Calculated properties

the second transition state in the aqueous cleavage of the Si-H bond of Si(SiH3)2(OH)-H (a cluster model of silicon) by water (helped by H3PO4) (3 further explicit waters, etchant at 1 mol/L, associative path; at this point: H transfer) was studied in ωB97M-V/SMD//B3LYP-D4, where its Wiberg index of the scissile Si–H bond to the leaving group equals 0.74, its IAO-derived charge of the silicon center equals 0.80 e and its IAO-derived partial atomic charge on the H being displaced equals -0.29 e.
Within ωB97M-V/SMD//B3LYP-D4, the second transition state in the aqueous oxidation of the Si-H bond of SiH-H on an edge of a ten-atom cage cut from silicon and capped with H, as on a (100) face (a cluster model of silicon) by ClO⁻ (3 further explicit waters, etchant at 1 mol/L, multistep oxidation; at this point: H-O forms, Si-H breaks and O-Cl breaks) is found to have a Wiberg index of the scissile Si–H bond to the leaving group of 0.62, an IAO-derived charge of the silicon center of 0.56 e and an IAO-derived partial atomic charge on the H being displaced of -0.10 e.
the first intermediate in the aqueous cleavage of the Si-H bond of SiH(NH2)2-H (a cluster model of hydrogen-rich nitride or polysilazane) by water (3 further explicit waters, in pure water, associative path; at this point: adduct) was studied in ωB97M-V/SMD//B3LYP-D4, where its Wiberg index of the scissile Si–H bond to the leaving group equals 0.85, its IAO-derived charge of the silicon center equals 1.27 e, its IAO-derived partial atomic charge on the H being displaced equals -0.23 e and its Wiberg bond order of the new Si–O bond equals 0.44.